At the PBEsol on rescaled r²SCAN geometries level, a free-standing 1.07 nm thick (10-11) film of VSi2 [P6222] (23 atomic layers, both faces Si-terminated and cut 0.60 Å above the next Si layer, 300 K, current along [11-2-3]) (remark: not checked against measurements; functionals differ widely on its moments) shows a ballistic conductance per unit width for a Fermi level shift of -0.2 eV of 3.39 G₀/nm, a ballistic conductance per unit width for a Fermi level shift of -0.1 eV of 3.92 G₀/nm, a ballistic conductance per unit width for a Fermi level shift of +0.1 eV of 2.38 G₀/nm and a ballistic conductance per unit width for a Fermi level shift of +0.2 eV of 3.73 G₀/nm.

According to ωB97X-D3(BJ), gas-phase ligand exchange between Sn(C2H5)Cl and Zn(C2H5)2 to form Sn(C2H5)2 and Zn(C2H5)Cl has a new Sn–C bond length in the first product of 2.18 angstrom, a Mayer bond index for the Sn-C bond formed in the first product of 0.98, a partial atomic charge (Hirshfeld) on Sn in product 1 of 0.32 e, a r(Zn–Cl) for the bond formed in the second product of 2.11 angstrom, a Mayer bond order between the newly bonded Zn and Cl atoms in the second product of 1.02 and a Hirshfeld (stockholder) charge on the second product's Zn atom of 0.50 e.

According to transition-state theory on PBEsol, a single Al adatom on Al(111) with a 3:1 Al:Mo mixed surface layer (remark: not checked against measurements; the added element's arrangement is assumed; the prefactor is assumed, and may be tenfold off; only a scale, as the barrier is under 3 kT) has an atomic exchange rate per path, adatom with surface atom, at 250 °C of 2.5e+11 s⁻¹ and an atomic exchange rate per path, adatom with surface atom, at 400 °C of 4.4e+11 s⁻¹.

According to HSE06 on r²SCAN geometries, an O atom (bonded to 3 In at 2.05 to 2.07 Å) in a-In–Ga–Zn–O with cation ratio In:Ga:Zn = 1:1:2 (defect-free, melt-quenched sample 7) (remark: such values missed their lab check; a learned potential made the glass) has a ¹⁷O NMR quadrupolar coupling parameter C_Q of 5.22 MHz.